Simulation summary

[r2SCAN+rVV10] Cs3Zn2InBi3 in Pmmn: calculated E_gap = 0.00 eV
[DD-r2SCANH with spin-orbit coupling] Cs11La13N2Se3S20 in P1: calculated E_gap = 2.69 eV
[r2SCAN+U] CaV7O8 in C2/m: calculated E_gap = 2.10 eV
[HSE06] SrPoO3 in R-3: calculated E_gap = 4.04 eV
[HSE06] InPO4 in Imma: calculated E_gap = 5.08 eV; vs expt.: InPO4 (Cmcm): band gap = 3.8 eV
[HSE06] TbCuTeS in P21/c (remark: 4f levels left out): calculated E_gap = 1.13 eV
[HSE06] Mg8SbTe6I in Pmn21: calculated E_gap = 2.82 eV
[HSE06] (As2H4)(H2S)6(As4S4)4 in P1: calculated E_gap = 2.57 eV
[r2SCAN+U] NaV2O4 in Pmmn: calculated E_gap = 0.33 eV
[HSE06] Na2Si2O5 (disodium disilicate) in I-4c2: calculated E_gap = 5.46 eV
[r2SCAN+rVV10] BAs (boron monoarsenide) in R3m: calculated E_gap = 1.34 eV; vs expt.: BAs (zincblende, F-43m): band gap = 1.82 eV
[r²SCAN] RbKAl2Ta2O6F6 in Cm: calculated E_gap = 4.92 eV
[HSE06] Rb2PbW3O12 in R32: calculated E_gap = 3.94 eV
[HSE06+D3] Cs8TaNbAs2S6 in R3: calculated E_gap = 2.68 eV
[HSE06] LiFeO2 in C2/m: calculated E_gap = 2.16 eV
[r²SCAN] Ti4Au4N3 in R-3m: calculated E_gap = 0.00 eV